1. Ba5Sb4 (201) surface (Cmce, No. 64), terminated by a half-occupied layer of Ba, with Ba and 2 Sb beneath: r2SCAN+rVV10 electron work function 3.24 eV
2. CaAuGa (100) surface (Pnma, No. 62), Ga-terminated, with Au beneath: r²SCAN electron work function 4.28 eV
3. Ba3Rh2RuO9 (0001) surface (R3m, No. 160), terminated by a half-occupied layer of Rh, with 3 O beneath: r²SCAN electron work function 3.68 eV
4. MgIr3Ga2 (103) surface (P4/mmm, No. 123), MgIr3Ga2-terminated, with MgIr3Ga2 beneath: r²SCAN electron work function 4.81 eV
5. BaZnBi2 (001) surface (I4/mmm, No. 139), terminated by a half-occupied layer of Ba, with 2 Bi beneath: r2SCAN+rVV10 electron work function 2.12 eV
6. Sc4BiS2 (001) surface (Cmcm, No. 63), ScBi-terminated, with Sc beneath: r²SCAN electron work function 3.31 eV
7. Ca2Ir5B4 (111) surface (Fmmm, No. 69), Ca-terminated, with B beneath: r²SCAN electron work function 3.33 eV
8. ScO (Pmmn), (010) surface, ending in O over Sc: r²SCAN electron work function 2.40 eV
9. PuNi3-type YIr3 (01-12) surface, terminated by 3 Ir, with Y beneath: r²SCAN electron work function 4.37 eV
10. Ba14Cu2In4N7 (010) surface (P2/m, No. 10), terminated by 2 Ba (out of Ba7CuN2), with 2 In beneath: r2SCAN+rVV10 electron work function 2.49 eV
11. CrFe3Al2 (021) surface (Cmmm, No. 65), terminated by a half-occupied layer of Fe, with Al beneath: r²SCAN electron work function 4.22 eV
12. Ba2Rh2In3 (001) surface (C2/m, No. 12), In-terminated, with Rh beneath: r²SCAN electron work function 3.66 eV
13. LaPdP (10-10) surface (P6_3/mmc, No. 194), PdP-terminated, with 2 La beneath: r²SCAN electron work function 3.91 eV
14. PbNb3S6 (10-11) surface (P6_3/mcm, No. 193), Nb-terminated, with S, S, Nb, S and S beneath: r²SCAN electron work function 4.31 eV
15. Ge3Si13 (P1), (-211) surface, ending in GeSi7 over Ge2Si6: r²SCAN electron work function 4.92 eV
16. LaNiPN (101) surface (P4/nmm, No. 129), La-terminated, with Ni beneath: r²SCAN electron work function 2.04 eV